DFT results

Formula & Symmetry & Functional & Elastic modulus C$_{44}$ [GPa] & Poisson's ratio (Voigt–Reuss–Hill average) & Polycrystalline longitudinal sound velocity [km s⁻¹] & v$_t$ (polycrystal) [km s⁻¹] & Θ$_D$ (elastic) [K] \\
\hline
Ti$_4$MnMoNi$_2$ & P4/mmm & SevenNet-l3i5 (machine-learned potential) & 46.11 & 0.388 & 5.918 & 2.529 & 352.1 \\